Calculated properties

- metathesis reaction MoO$_2$I$_2$ + SiCl$_4$ → MoO$_2$ClI + SiCl$_3$I in the gas phase: ωB97X-D3(BJ) reaction entropy change ΔS at 298 K and a pressure of 1 bar 20.0 J/(mol K), ZPE contribution to the enthalpy of reaction -0.5 kJ mol⁻¹
- hydroxylated α-cristobalite SiO$_2$(101) (single silanols, 4.9 OH/nm²), band of the Si-O stretch of OH bonded to Hf and Si (one mode per cell) at the reacting site after the step O-HfCl3* + MeOH → O-HfCl2(OMe)* + HCl (earlier: HfCl4 binds at O-H and loses Cl as HCl), 1.6 nm² supercell: rev-vdW-DF2 (remark: such values missed their lab check in r2SCAN+rVV10; the product may have lower forms) wave number (harmonic) 810 cm^-1